[ωB97M-V//ωB97X-D3(BJ)] gas-phase electron-impact dissociative ionization GeF₃I + e⁻ → F⁺ + GeF₂I + 2e⁻ (remark: not checked against measurements): thermochemical threshold energy at 0 K = 22.47 eV
[ωB97M-V//ωB97X-D3(BJ)] gas-phase dissociative electron attachment e⁻ + AlH(OSiMe3) → Al(OSiMe3) + H⁻ (remark: not checked against measurements): thermochemical threshold energy at 0 K = 0.52 eV
[r²SCAN-D4//ωB97X-D3(BJ)] gas-phase dissociative ionization e⁻ + Mn(MeCp) → Mn + MeCp⁺ + 2 e⁻ (remark: not checked against measurements; a ground state's spin is unsure): thermochemical threshold energy at 0 K = 10.59 eV
[PBE0-D3(BJ)//ωB97X-D3(BJ)] gas-phase dissociative electron attachment e⁻ + AlMe(OH2) → Al(OH2)⁻ (rearranged) + CH3 (remark: not checked against measurements): thermochemical threshold energy at 0 K = 0.22 eV
[ωB97M-V//ωB97X-D3(BJ)] the gas-phase dissociative ionization e⁻ + SnH2(NH3) → SnH(NH3) + H⁺ + 2 e⁻ (remark: not checked against measurements): thermochemical threshold energy at 0 K = 16.22 eV
[ωB97M-V//ωB97X-D3(BJ)] the gas-phase dissociative electron attachment e⁻ + Ti(SiCl3)Cl3 → TiCl3⁻ + SiCl3 (remark: not checked against measurements): thermochemical threshold energy at 0 K = -0.53 eV
[PBE0-D3(BJ)//ωB97X-D3(BJ)] electron-attachment-induced cleavage of vapor-phase IrHF into neutral IrF and the atomic hydrogen anion (remark: not checked against measurements; includes a large, rough spin-orbit shift; a ground state's spin is unsure): thermochemical threshold energy at 0 K = 2.28 eV
[CCSD(T)//ωB97X-D3(BJ)] dissociative electron ionisation of isolated CF₃CH₂CH₃ (products: CF₃, C₂H₅⁺, 2 e⁻), parent molecule: 1,1,1-trifluoropropane: thermochemical threshold energy at 0 K = 12.44 eV
[B2GP-PLYP-D3(BJ)//ωB97X-D3(BJ)] gas-phase dissociative ionization e⁻ + GeHEt3 → GeHEt2⁺ + C2H5 + 2 e⁻ (remark: not checked against measurements): thermochemical threshold energy at 0 K = 9.73 eV
[ωB97M-V//ωB97X-D3(BJ)] gas-phase dissociative electron attachment e⁻ + SiMeCl2 → SiCl2⁻ + CH3 (remark: not checked against measurements): thermochemical threshold energy at 0 K = 0.83 eV
[CCSD(T)//ωB97X-D3(BJ)] the gas-phase dissociative electron attachment e⁻ + MoCl2(OEt) → MoCl(OEt)⁻ + Cl (remark: not checked against measurements): thermochemical threshold energy at 0 K = 2.71 eV
[r²SCAN-D4//ωB97X-D3(BJ)] the gas-phase dissociative ionization e⁻ + Zn(NiPr2) → Zn + NiPr2⁺ (rearranged) + 2 e⁻ (remark: not checked against measurements): thermochemical threshold energy at 0 K = 5.82 eV